First-principles data

Q: What does r2SCAN+rVV10 give for a slab model of the antipolar orthorhombic Pbca ZrO2 (210) surface (free-standing, 8 cation layers) (hkl in the 10.1 × 5.3 × 5.1 Å cell setting, 3 H2O/74 Å² adsorbed on each face) (remark: not checked against measurements)?
A: The cation layer 1 effective coordination number (layers numbered from the surface, mean of top and bottom) is 5.9, the cation layer 2 effective coordination number (layers numbered from the surface, mean of top and bottom) is 6.8, the cation layer 3 effective coordination number (layers numbered from the surface, mean of top and bottom) is 6.8 and the cation layer 4 effective coordination number (layers numbered from the surface, mean of top and bottom) is 6.8.